Simulation summary

Ca(BrO₃)₂ in Fdd2
functional: HSE06
computed band gap: 5.96 eV

LiBr in P6₃/mmc
functional: the relaxation of a second structure type (r²SCAN+rVV10)
computed change of the functional's gap to the rock-salt form: 0.03 eV
change of volume to the rock-salt form: 0.30 %

Nd₂Pd₃Sb₄ in Pnma
functional: r²SCAN+rVV10
density: 8.60 g/cm³
energy above competing phases: 70 meV/atom
states at Fermi level: 0.46 per eV per atom

Mg2ZrSe4 in Cmmm, (010) surface
functional: r²SCAN+rVV10
ionization energy: 6.06 eV

MgSc₂GaZrN₅ in P3m1
functional: r²SCAN
volume: 11.6 Å³ per atom

Ba6Si in R-3
functional: r²SCAN
volume: 62.6 Å³ per atom

MgNi₃P₂ in Amm2
functional: derived from the RPA on formation and cohesion (on r²SCAN's orbitals)
formation energy per P atom by the RPA: -1.42 eV

BiPtTiO₆ in C2
functional: r²SCAN+rVV10
volume: 11.6 Å³ per atom

In₂GeSe₅ in Cmc2₁
functional: PET-MAD, harmonic, on a structure that the potential relaxed and DFT didn't
lowest optical phonon at Γ (negative if imaginary) by a learned potential: 35 cm⁻¹
highest phonon at Γ without the LO shift by a learned potential: 290 cm⁻¹
lowest phonon among the waves that double the cell (negative if imaginary) by a learned potential: 14 cm⁻¹
most imaginary phonon (negative, or 0 if there is none) by a learned potential: 0 cm⁻¹
top of the phonon spectrum by a learned potential: 294 cm⁻¹
mean phonon frequency by a learned potential: 139 cm⁻¹

Au₅VO₄ in I-4
functional: r²SCAN+U
volume: 16.3 Å³ per atom

SbTeBr in Pnma
functional: r²SCAN+rVV10
formation energy: -0.38 eV per atom

MoZn3 in Pm-3m
functional: r²SCAN
magnetic moment: 0.00 μB per atom